Simulation summary

When a surface Co atom (bonded to 7 Si, and to Ni of the adsorbate; 0.5 Å below the adsorbate-free surface's top heavy atom) beside intact adsorbed NiCp2 on uncovered (111) face of CoSi₂ with a terminal silicon–cobalt–silicon trilayer (adsorption density 0.91 nm⁻²) is calculated with r²SCAN+rVV10 (remark: partly dissociated, with a bond stretched by over 18%), the shortest Co-Si bond distance is 2.26 angstrom, the largest bonded Co–Si distance is 2.36 angstrom and the length of the Co-Ni bond to the adsorbed species is 2.77 angstrom.